First-principles data

rhombohedral Sb2Se2Te (R-3m, no. 166) was studied in PBE+D3, where its lowest optical phonon at the zone centre (negative if imaginary) equals 56.39 cm⁻¹.
Within GGA-PBEsol, tetragonal CdAl2O4 (cadmium aluminum oxide) (I-4, no. 82) (under 4 GPa pressure) is found to have an electron effective mass of 0.36 electron masses.
monoclinic Hf5ZrN6 (C2/m, no. 12) was studied in r²SCAN, where its lattice constant a equals 5.540 Å, its lattice constant b equals 9.605 Å, its lattice constant c equals 5.539 Å, its density equals 12.76 g/cm³, its mean distance to the nearest neighbour equals 2.236 Å and its β of the conventional cell equals 109.4 °.
Co3Pd4Ni3 (Cm) (-1.6% uniaxial strain along [100]) was studied in GGA-PBEsol, where its lattice constant a equals 15.56 Å, its lattice constant b equals 2.630 Å, its lattice constant c equals 6.157 Å, its density equals 10.57 g/cm³, its mean distance to the nearest neighbour equals 2.481 Å and its shortest distance from Ni to its first shell of neighbours equals 2.406 Å.
tetragonal TaVSe5 (I4mm, no. 107) (under 4 GPa pressure) was studied in r²SCAN, where its density of states within about 0.2 eV of the Fermi level equals 0.581 states/eV per atom.
Within GGA-PBEsol, cubic B4N3P (P-43m, no. 215) is found to have a bulk modulus of 289 GPa.
hexagonal InS (indium(II) sulfide) (P63/mmc, no. 194) was studied in SevenNet-0+D3(BJ) (machine-learned potential), where its shear modulus (Hill average) equals 16.08 GPa, its Young's modulus (Hill average) equals 42.24 GPa, its elastic constant C11 equals 83.34 GPa, its elastic constant C12 equals 35.74 GPa, its elastic constant C13 equals 15.28 GPa and its elastic constant C33 equals 55.02 GPa.
Within WC, trigonal CuAlNF (P3m1, no. 156) is found to have a lowest optical phonon at the zone centre (negative if imaginary) of -47.26 cm⁻¹.
TaCo6In (P63/mmc) was studied in GGA-PBE, where its magnetic moment equals 0.73 μB per atom.
tetragonal MgCd2ZnSe4 (I-4, no. 82) (under biaxial strain of +2.4% in the (001) plane, other dimensions fixed) was studied in WC, where its hole mass (harmonic mean over directions) equals 0.243 m_e.
Ni (Fm-3m) was studied in r²SCAN, where its magnetic moment equals 0.72 μB per atom. Experiment gives Ni (Fm-3m) a saturation moment per atom of 0.6 μB (bulk value).
Within GGA-PBEsol, tetragonal InGa2PBi2 (I-4m2, no. 119) (+2% strain applied along the [100] axis) is found to have a lattice constant c of 18.68 Å, a density of 6.615 g/cm³, a mean distance to the nearest neighbour of 2.620 Å, a shortest distance from Ga to its first shell of neighbours of 2.477 Å, a longest distance from Ga to its first shell of neighbours of 2.715 Å and a mean transverse strain of -0.685 %.
tetragonal WVO4 (I-4m2, no. 119) (initial structure: F222) was studied in GGA-PBE, where its density of states within about 0.2 eV of the Fermi level equals 0.514 states/eV per atom, its spin polarisation near the Fermi level equals 77.23 %, its largest spin moment on one atom equals 2.020 μB and its energy relative to the I-4m2 structure equals 0.00 meV/atom.
rhombohedral Al2AsSb (R3m, no. 160) (+1% biaxial strain parallel to (11-20)) was studied in LDA, where its energy relative to the unstrained cell equals 2.111 meV/atom and its mean in-plane stress, positive in tension equals 1.303 GPa.
Within GGA-PBEsol, monoclinic In2GeSiO7 (Cm, no. 8) (-1.6% biaxial strain parallel to (100)) is found to have a longest distance from Ge to its first shell of neighbours of 1.752 Å and a strain normal to the (100) plane of 1.651 %.
Within GGA-PBE, rutile titanium(IV) oxide (-1.5% biaxial strain parallel to (001)) is found to have a lowest optical phonon at the zone centre (negative if imaginary) of -71.31 cm⁻¹.